First-principles data

cubic Al₃Ir₈Mg₄Si (Pm3̄m) / OFR2 (remark: doubtful) / near-Fermi-level density of states (DOS, window half-width ≈ 0.4 eV) 0.251 states/eV per atom